Calculated properties

crystal  space group  system  theory  remark  spin density integrated over the atom's Voronoi cell [electrons]
monoclinic HfO2  P21/c  interstitial Rh, charge +2, spin 1/2, about Ci symmetry, nucleus: Rh with 4 O at 2.00 to 2.01 Å and 2 Hf at 2.57 Å, part of the defect and with the most spin  DD-PBE0 on HSE06 geometries  -  0.808
diamond cubic silicon  -  Pt–Se complex (Pt<sub>Si</sub>–Se<sub>Si</sub>), charge +1, spin 1/2, about C1 symmetry, nucleus: Pt with 3 Si at 2.32 to 2.34 Å and 1 Se at 2.52 Å, part of the defect and with the most spin  PBEsol on HSE06 geometries  sensitive to the k-mesh  0.118
hexagonal lanthanum oxide  P-3m1  Zr–vacancy complex (Zr<sub>La</sub>–V<sub>O</sub>), charge +2, spin 1/2, on the O site with 4 La at a mean 2.39 Å, about C3v symmetry, nucleus: La with 7 O at 2.37 to 2.72 Å, 3.92 Å from the atom with the most spin, mean of 3 alike  r2SCAN on HSE06 geometries  -  0.002
4H-silicon carbide  P6<sub>3</sub>mc  substitutional Ir on the Si site (Ir<sub>Si</sub>), 4H polytype, charge -1, spin 1, on the hexagonal site of Si, about Cs symmetry, nucleus: C with 3 Si at 1.84 Å and 1 Ir at 2.08 Å, 2.08 Å from the atom with the most spin  r2SCAN on HSE06 geometries  the ground state is unsure  0.156